## MoP in Cmcm
r2SCAN+rVV10 results
density of states within about 0.2 eV of the Fermi level: 0.570 states/eV per atom
mean Fermi velocity: 5.366 10⁵ m/s

## cubic MgSr<sub>2</sub>Zn in Fm-3m, #225
r2SCAN meta-GGA results
volume: 33.0 Å³/atom

## zinc-blende CdS in F-43m, +6.75% shear strain between [001] and [110]
DFT (PBEsol) results
calculated smallest direct gap: 0.860 eV
lab value: unstrained CdS (cubic, F-43m): band gap 2.41 eV

## hexagonal MoN<sub>2</sub> in P-6m2, #187
DFT (PBEsol) results
volume: 9.3 Å³/atom

## tetragonal MoPt<sub>4</sub> in I4/m, #87, (001) plane strained biaxially by +1%
HSE06 hybrid DFT results
remark: without LO-TO splitting
highest zone-center phonon: 173 cm-1

## cubic Li<sub>2</sub>AuI in Fm-3m, #225
SevenNet-l3i5 (machine-learned potential) results
lowest optical phonon at the zone centre (negative if imaginary): -64.87 cm⁻¹

## tetragonal TaVFe<sub>4</sub>Ga<sub>2</sub> in I4/mmm, #139
r2SCAN meta-GGA results
density: 10.22 g/cm³
mean distance to the nearest neighbour: 2.504 Å
lattice constant a: 5.709 Å
lattice constant c: 5.929 Å
mean distance from the Fe site to its 14 nearest neighbours: 2.670 Å

## Al2GaInP2Sb2 in P2, +1.2% biaxial strain in the (001) plane
DFT (PBEsol) results
remark: without LO-TO splitting
highest zone-center phonon: 370 cm-1